Pt-Pd-Cu compound Pt$_3$Pd$_2$Cu (P$\bar{3}$m1), 3 GPa
functional: vdW-DF3-opt2
volume per atom: 14 Å^3/atom